First-principles data

Ga₃S₇ [Pc] was studied in r2SCAN+rVV10, where its density equals 3.07 g cm⁻³, its energy relative to the most stable decomposition products equals 21 meV atom⁻¹ and its cohesive energy equals 3.65 eV per atom. Within r²SCAN, NaPd₂Al [Fm-3m] is found to have a density of 7.19 g cm⁻³, an energy relative to the most stable decomposition products of 169 meV atom⁻¹, a cohesive energy of 3.67 eV per atom and a density of states at the Fermi energy of 0.42 per eV per atom.